Simulation summary

LDA on r²SCAN+rVV10 geometries run on a free-standing (001) film of 6 cation layers cut from monoclinic (P21/c) ZrO2, 2×1 cell, bare, doped with 2 Sm for Zr and 1 O vacancy per 54 Å² cell, dopants in the second cation layer (remark: the same calculation in r2SCAN+rVV10 missed its lab check; includes a lasting rearrangement of the host; the doped film is only metastable with the dopants in the middle; includes a rearrangement of a face with the dopants in the middle) finished: segregation energy from the film's middle (negative if favorable) = -0.501 eV per Sm